Simulation summary

Ca2Ge2P2PdRh3 (space group C2) was studied in r2SCAN meta-GGA, where its mean atomic volume equals 17 Å³ per atom.
AlFe3Y2 (space group P63/mmc) was studied in HSE06 hybrid DFT (remark: doubtful: it includes the strain energy of another functional's geometry), where its heat of formation equals -0.1 eV/atom.
Within r2SCAN meta-GGA, the (11-20) surface of LaYGa2Al2 (space group P-3m1) (6.4 Å film) is found to have a density of states within about 0.2 eV of the Fermi energy of 0.580 states/eV per atom.
Ge3MoSiW (space group Amm2) was studied in r2SCAN meta-GGA, where its a equals 4.655 angstrom, its lattice parameter b equals 4.661 angstrom and its unit-cell parameter c equals 8.092 angstrom.
Within r2SCAN+D3(BJ), S3SeTaW (space group Pm) is found to have a density of states within about 0.4 eV of the Fermi energy of 0.415 states/eV per atom.
Within DFT-LDA, the (11-20) surface of UHg2 (space group P6/mmm) (5.1 Å film) (remark: doubtful: it includes the strain energy of another functional's geometry) is found to have a surface energy σ of 1.2 J m-2.
Within r2SCAN meta-GGA, In4S3Te (space group Pm) is found to have a hole effective mass (harmonic mean over directions) of 0.713 m_0, an arithmetic mean of the Voigt and Reuss shear moduli of 17.05 GPa, a VRH Young's modulus of 41.00 GPa, a max. Γ phonon freq. (computed cell) of 317.9 cm⁻¹, a ν (Hill average) of 0.202 and a longitudinal wave velocity of the polycrystalline aggregate of 2.965 km/s.
Within WC, a La2Ni3Si2(001) slab (space group C2/m) (d_slab = 5.9 Å) is found to have a density of states within about 0.2 eV of the Fermi energy of 0.938 states/eV per atom.
Ag2Al4Cu (space group Cm) was studied in mBEEF, where its calculated band gap equals 0.0 eV.
BeCdP4Si2 (space group I-4) was studied in PET-OMat-S+D3(BJ) (machine-learned potential), where its mean atomic volume equals 18 Å³ per atom.
Within HSE06 hybrid DFT, Sn substituting for Bi in rhombohedral Bi (space group R-3m) (1 in 32) (remark: doubtful: it includes the strain energy of another functional's geometry) is found to have a substitution energy of 0.4 eV.
Sc3Pd2Zn (space group P4/mmm) was studied in DFT (PBEsol), where its lowest ω_opt(Γ) (< 0 if imaginary) equals 87.15 cm⁻¹.